[DFT-HSE06] quartz (SiO2) [P3_221, #154], Os dopant on a Si site (Os(Si)), charge state +1, total spin 1/2, approximate point group C2: total spin population on the O atoms = 0.35 electrons, total spin population on the Os atoms = 0.63 electrons, total spin population on the Si atoms = 0.02 electrons
[PBEsol on HSE06 geometries] zincite (ZnO), Ru dopant on a Zn site (Ru(Zn)), spin-5/2 defect with charge +1 in a roughly C_3v configuration: total spin population on the O atoms = 1.30 electrons, total spin population on the Ru atoms = 3.51 electrons, total spin population on the Zn atoms = 0.19 electrons